According to DFT-LDA, a (11-20)-oriented surface of PtFeSi4 (space group R-3m) (film thickness 3.8 Å) (remark: doubtful) has a DOS near EF (about ±0.2 eV) of 0.553 states/eV per atom.

At the vdW-DF2 level, a (100)-oriented surface of WP2 (space group C2/m) (film thickness 11.1 Å) shows a DOS near EF (about ±0.2 eV) of 0.439 states/eV per atom.

At the GGA-PBE level, a (111)-cut slab of AgAl3 (thickness of about 9 Å, with substitution of the outermost Ag by Ga) (remark: doubtful) shows a DOS near EF (about ±0.2 eV) of 0.497 states/eV per atom.

According to GGA-PBE, a (311)-oriented surface of fcc In (film thickness 9.7 Å) has a DOS near EF (about ±0.2 eV) of 0.439 states/eV per atom.

At the GGA-PBE level, a (001)-oriented surface of rock-salt LaSb (space group Fm-3m) (film thickness 12.9 Å) shows a DOS near EF (about ±0.2 eV) of 0.120 states/eV per atom.

At the GGA-PBE level, a (100)-oriented surface of MnP-type NiGe (film thickness 10.8 Å) shows a DOS near EF (about ±0.2 eV) of 0.477 states/eV per atom.

According to GGA-PBE, a (010)-oriented surface of AgAuNi2 (space group C2/m) (film thickness 5.5 Å) has a DOS near EF (about ±0.2 eV) of 1.358 states/eV per atom, a spin polarization P close to the Fermi level of -68.09 % and a maximum atom-resolved spin moment of 0.676 μ_B.

According to GGA-PBEsol, a (10-10)-oriented surface of Al6CuPt2 (space group P-3m1) (film thickness 14.3 Å) has a DOS near EF (about ±0.2 eV) of 0.408 states/eV per atom.

At the DFT-LDA level, WZrC2 (space group P-6m2) shows a DOS near EF (about ±0.2 eV) of 0.178 states/eV per atom.

At the GGA-PBEsol level, a (100)-oriented surface of Ni3Pd (space group Pmmn) (film thickness 4.1 Å) shows a DOS near EF (about ±0.2 eV) of 1.849 states/eV per atom, a spin polarization P close to the Fermi level of -78.98 % and a maximum atom-resolved spin moment of 0.747 μ_B.

At the DFT-LDA level, a (100)-oriented surface of TiSi (space group Cmmm) (film thickness 7.2 Å) shows a DOS near EF (about ±0.2 eV) of 0.727 states/eV per atom.

At the GGA-PBE level, ReNbSi (space group P-62m) shows a DOS near EF (about ±0.2 eV) of 0.703 states/eV per atom.

According to GGA-PBE, a (100)-oriented surface of Sn2Cu2La (space group P4/nmm) (film thickness 6.8 Å) (remark: doubtful) has a DOS near EF (about ±0.2 eV) of 0.549 states/eV per atom.

According to PW91, a (0001)-oriented surface of alpha-Ti (space group P6_3/mmc) (film thickness 13.9 Å) has a DOS near EF (about ±0.2 eV) of 1.519 states/eV per atom.

According to r²SCAN+D3(BJ), a (11-20)-oriented surface of Ca2N (space group R-3m) (film thickness 8.9 Å) has a DOS near EF (about ±0.2 eV) of 0.309 states/eV per atom.

At the r²SCAN+rVV10 level, a 2D slab of SnVSe4 (space group P2/m) (2-layer-thick film) shows a DOS near EF (about ±0.2 eV) of 0.402 states/eV per atom, a spin polarization P close to the Fermi level of 58.50 % and a maximum atom-resolved spin moment of 1.399 μ_B.